## Cu2AlBS4 (space group I-4)
DFT-r2SCAN results
highest principal lattice thermal conductivity (LTC) at room temperature from an r2SCAN phonon BTE calculation: 8.03 W/m·K

## ZnGa2SiAs4 (space group I-42m)
DFT-r2SCAN results
highest principal lattice thermal conductivity (LTC) at room temperature from an r2SCAN phonon BTE calculation: 25.02 W/m·K

## ScGaO3 (space group C2/m), temperature: 300
DFT-r2SCAN results
highest principal lattice thermal conductivity (LTC) at room temperature from an r2SCAN phonon BTE calculation: 32.08 W/m·K
average LTC at room temperature excluding isotope scattering, from r2SCAN Boltzmann transport calculations: 22.17 W/m·K
four-phonon (4ph) share of scattering among the phonons responsible for heat transport at room temperature from the Peierls–Boltzmann equation in r2SCAN: 3.7 %
phonon mean-free-path at a normalised accumulated thermal conductivity of 0.5 at room temperature (Peierls–Boltzmann equation, r²SCAN): 61.4 nm
κL along a at room temperature (BTE, r2SCAN): 15.35 W/m·K
lattice thermal conductivity along the b axis at room temperature (BTE, r2SCAN): 32.08 W/m·K

## Si, temperature: 300
DFT-r2SCAN results
highest principal lattice thermal conductivity (LTC) at room temperature from an r2SCAN phonon BTE calculation: 163.08 W/m·K
average LTC at room temperature excluding isotope scattering, from r2SCAN Boltzmann transport calculations: 173.07 W/m·K
four-phonon (4ph) share of scattering among the phonons responsible for heat transport at room temperature from the Peierls–Boltzmann equation in r2SCAN: 7.0 %
phonon mean-free-path at a normalised accumulated thermal conductivity of 0.5 at room temperature (Peierls–Boltzmann equation, r²SCAN): 466.7 nm
κL along a at room temperature (BTE, r2SCAN): 163.08 W/m·K
lattice thermal conductivity along the b axis at room temperature (BTE, r2SCAN): 163.08 W/m·K
measured: thermal conductivity = 150 W/(m K) (diamond cubic, 300 K)

## Cu2ZnSiSe2S2 (space group P1), temperature: 300
DFT-r2SCAN results
highest principal lattice thermal conductivity (LTC) at room temperature from an r2SCAN phonon BTE calculation: 5.26 W/m·K
average LTC at room temperature excluding isotope scattering, from r2SCAN Boltzmann transport calculations: 5.07 W/m·K
four-phonon (4ph) share of scattering among the phonons responsible for heat transport at room temperature from the Peierls–Boltzmann equation in r2SCAN: 10.6 %
phonon mean-free-path at a normalised accumulated thermal conductivity of 0.5 at room temperature (Peierls–Boltzmann equation, r²SCAN): 140.0 nm
κL along a at room temperature (BTE, r2SCAN): 5.15 W/m·K
lattice thermal conductivity along the b axis at room temperature (BTE, r2SCAN): 4.79 W/m·K

## Mg2HgS3 (space group Cmc21), temperature: 300
r²SCAN+rVV10 results
highest principal lattice thermal conductivity (LTC) at room temperature from an r2SCAN phonon BTE calculation: 2.91 W/m·K
average LTC at room temperature excluding isotope scattering, from r2SCAN Boltzmann transport calculations: 2.34 W/m·K
four-phonon (4ph) share of scattering among the phonons responsible for heat transport at room temperature from the Peierls–Boltzmann equation in r2SCAN: 27.4 %
phonon mean-free-path at a normalised accumulated thermal conductivity of 0.5 at room temperature (Peierls–Boltzmann equation, r²SCAN): 12.1 nm
κL along a at room temperature (BTE, r2SCAN): 1.91 W/m·K
lattice thermal conductivity along the b axis at room temperature (BTE, r2SCAN): 2.09 W/m·K

## SrSn3Te4 (space group R-3m), temperature: 300
r²SCAN+rVV10 results
highest principal lattice thermal conductivity (LTC) at room temperature from an r2SCAN phonon BTE calculation: 1.05 W/m·K
average LTC at room temperature excluding isotope scattering, from r2SCAN Boltzmann transport calculations: 0.99 W/m·K
four-phonon (4ph) share of scattering among the phonons responsible for heat transport at room temperature from the Peierls–Boltzmann equation in r2SCAN: 26.4 %
phonon mean-free-path at a normalised accumulated thermal conductivity of 0.5 at room temperature (Peierls–Boltzmann equation, r²SCAN): 2.6 nm
κL along a at room temperature (BTE, r2SCAN): 1.05 W/m·K
lattice thermal conductivity along the b axis at room temperature (BTE, r2SCAN): 1.05 W/m·K

## LiAlTe2 (space group I-42d)
DFT-r2SCAN results
highest principal lattice thermal conductivity (LTC) at room temperature from an r2SCAN phonon BTE calculation: 8.56 W/m·K